Calculated properties

Calculations on orthorhombic Y₂BiSbO₇ (Imma) with MACE-MPA-0 (machine-learned potential) yield a shear modulus (Hill average) of 74.77 GPa, a Young's modulus (Hill average) of 190.7 GPa, a Poisson's ratio (Hill average) of 0.275, a longitudinal speed of sound in a polycrystal of 6.047 km/s, a transverse speed of sound in a polycrystal of 3.367 km/s and an elastic Debye temperature of 460.9 K. Calculations on tetragonal MgAlCH (P4/mmm) with DFT (PBEsol) yield an elastic constant C33 of 273.3 GPa and an elastic constant C44 of 75.73 GPa. With revPBE, we obtain for tetragonal HgCuSTe (P4̄m2) a density of states within about 0.2 eV of the Fermi level of 0.554 states/eV per atom. With PBE+U, we obtain for rhombohedral Na₂VTeO₆ (R3) a magnetic moment of 0.00 μB per atom. With GLLB-SC, we obtain for a sheet of ScSbSeTe2 a calculated band gap of 1.76 eV. Calculations on rhombohedral Rb₂TeCl₃Br₃ (R3m) with HSE03 yield a calculated smallest direct gap of 3.036 eV. Calculations on monoclinic Pb₂Ge₃C₅ (C2) with DFT (PBEsol) yield a formation energy of 0.91 eV per atom. With PBE+D3(BJ), we obtain for HfSSe (P3m1) (remark: without LO-TO splitting) a highest zone-center phonon of 302 cm⁻¹.